Calculations on S5 Y2 Zr1 (Pnma) with DFT-r2SCAN yield a shear modulus of 48.0 GPa, a Young's modulus of 122 GPa, a Poisson ratio of 0.27, a density of 4.36 g/cm³, a hydrostatic bulk modulus of 89.3 GPa and a universal anisotropy index of 0.09.
With DFT-r2SCAN, we obtain for Co1 Fe1 Ga1 Ta1 (F-43m) a shear modulus of 110 GPa, a Young's modulus of 279 GPa, a Poisson ratio of 0.26, a density of 11.6 g/cm³, a hydrostatic bulk modulus of 195 GPa and a universal anisotropy index of 0.27.
With DFT-r2SCAN, we obtain for Bi2 K3 O12 P3 (C2/c) a shear modulus of 33.5 GPa, a Young's modulus of 83.7 GPa, a Poisson ratio of 0.25, a density of 4.79 g/cm³, a hydrostatic bulk modulus of 52.8 GPa and a universal anisotropy index of 0.68.
Calculations on Au4 Ca1 Sr3 (Im-3m) with DFT-r2SCAN yield a shear modulus of 19.9 GPa, a Young's modulus of 52.2 GPa, a Poisson ratio of 0.31, a density of 8.52 g/cm³, a hydrostatic bulk modulus of 46.0 GPa and a universal anisotropy index of 0.00.